β-Si3N4(0001) with 6.0 × 10¹⁴ Si-H and 6.0 × 10¹⁴ NH cm⁻², etch step (*N)2(*NH)SiH + HF(g) + HF(g) → (*N)(*NH)SiHF + *NH + HF(g) (HF breaking the Si-N back bond (to *N), with a second HF as the proton's relay), 1.50 nm² supercell by rev-vdW-DF2//r2SCAN+rVV10 (remark: r2SCAN+rVV10 missed its lab check on barriers) => intrinsic activation barrier (referenced to the adsorbed reactants) 0.83 eV, transition-state energy relative to the separated reactants -0.15 eV, activation energy of the reverse reaction starting from the adsorbed products 0.12 eV
nitrogen-doped polar orthorhombic HfO2 (space group Pca2_1), N on 3.12% of anion sites, compensating V_O on 1.56% of O sites, (111) thin film, ε_biaxial = -2%, Hf32O61N2 supercell, coherent switching via Pbcm with oxygen passing through the cation layers by r2SCAN+rVV10 => mean anion–cation relative displacement 0.677 Å, anion effective charge Z_eff averaged over its displacement -2.03 e